- an adatom of Pt on free-standing monolayer 2H-WSe2: rev-vdW-DF2 stable defect charge q (E_F = midgap) 0.00 e
- O on an outer site of N in free-standing monolayer WSi2N4: rev-vdW-DF2 stable defect charge q (E_F = midgap) 1 e
- Bi substituting for Se in free-standing monolayer 2H-MoSe₂: HSE06 (remark: a charge is only barely stable) stable defect charge q (E_F = midgap) -1 e, most positive stable charge state 1 e, smallest stable q (signed) -1 e
- an adatom of H on free-standing monolayer 2H-WTe2: dielectric-dependent range-separated hybrid r²SCAN stable defect charge q (E_F = midgap) 1 e, most positive stable charge state 1 e, smallest stable q (signed) -1 e
- two adjacent Se vacancies across the layer in suspended single-layer 1T-ZrSe₂: HSE06 (remark: a further charge may be stable) stable defect charge q (E_F = midgap) 2 e, most positive stable charge state 2 e, smallest stable q (signed) 0.00 e
- an adatom of Bi on free-standing monolayer 2H-MoS2: dielectric-dependent range-separated hybrid r²SCAN stable defect charge q (E_F = midgap) 0.00 e, most positive stable charge state 1 e, smallest stable q (signed) 0.00 e
- vanadium on W's site beside a vacancy of S in free-standing monolayer 2H-WS2: rev-vdW-DF2 stable defect charge q (E_F = midgap) -1 e
- F adatom defect in free-standing monolayer SnO: HSE06 stable defect charge q (E_F = midgap) -1 e, most positive stable charge state 1 e, smallest stable q (signed) -1 e
- Mo-for-Se substitution in a suspended 2H Janus MoSSe monolayer: HSE06 stable defect charge q (E_F = midgap) 0.00 e, most positive stable charge state 1 e, smallest stable q (signed) -1 e
- S-site Au in free-standing 1T-SnS₂ single layer: dielectric-dependent range-separated hybrid r²SCAN stable defect charge q (E_F = midgap) 1 e, most positive stable charge state 1 e, smallest stable q (signed) -1 e
- N on S's site in free-standing monolayer GaS: rev-vdW-DF2 stable defect charge q (E_F = midgap) -1 e
- Sb atom adsorbed on the surface of a freestanding 1T-PtS₂ monolayer: dielectric-dependent range-separated hybrid r²SCAN (remark: a charge is only barely stable) stable defect charge q (E_F = midgap) 0.00 e, most positive stable charge state 2 e, smallest stable q (signed) -1 e
- Ga-doped puckered GeS monolayer, Ga on the Ge sublattice, free-standing: r²SCAN+rVV10 stable defect charge q (E_F = midgap) 0.00 e
- Br-for-N substitution in a suspended h-BN monolayer: r²SCAN+rVV10 (remark: a further charge may be stable) stable defect charge q (E_F = midgap) 0.00 e
- Ni on Pd's site in free-standing monolayer PdS2 (pentagonal): rev-vdW-DF2 stable defect charge q (E_F = midgap) 0.00 e
- Mo-for-W substitution in a suspended 2H Janus WSSe monolayer: HSE06 stable defect charge q (E_F = midgap) 0.00 e, sole stable charge state 0.00 e
- Al_ad on free-standing ML 2H-MoTe₂: rev-vdW-DF2 stable defect charge q (E_F = midgap) 1 e
- Se-site Cl in free-standing 1T-SnSe₂ single layer: r²SCAN+rVV10 stable defect charge q (E_F = midgap) 1 e
- O on As's site in free-standing monolayer arsenene (buckled honeycomb): r²SCAN+rVV10 stable defect charge q (E_F = midgap) 0.00 e
- in-layer Ga interstitial in free-standing GaTe monolayer: rev-vdW-DF2 stable defect charge q (E_F = midgap) 1 e
- Cu adsorbed on a freestanding phosphorene monolayer: rev-vdW-DF2 stable defect charge q (E_F = midgap) 0.00 e
- a vacancy of Se beside a vacancy of Se in the same plane in free-standing monolayer GaSe: HSE06 stable defect charge q (E_F = midgap) 0.00 e, most positive stable charge state 2 e, smallest stable q (signed) -2 e
- Bi atom adsorbed on the surface of a freestanding 1T-PtSe₂ monolayer: dielectric-dependent range-separated hybrid r²SCAN stable defect charge q (E_F = midgap) 0.00 e, most positive stable charge state 1 e, smallest stable q (signed) -1 e
- Cr on Hf's site in free-standing monolayer 1T-HfS2: r²SCAN+rVV10 stable defect charge q (E_F = midgap) -1 e